Calculated properties

cubic indium monoarsenide (F-43m), Lomer dislocation, Burgers vector 1/2⟨110⟩, line along ⟨110⟩, glide plane (001), core structure: 5/7 ring, dipole array with cores 21 Å apart
functional: DFT (r2SCAN)
remark: not checked against measurements; the cell has little or no gap, so it may not be converged; the crystal between the cell's cores is strongly sheared
shortest In-As bond (at the As core): 2.56 Å
longest In-As bond (at the As core): 2.81 Å
As-As bond length (at the As core): 2.48 Å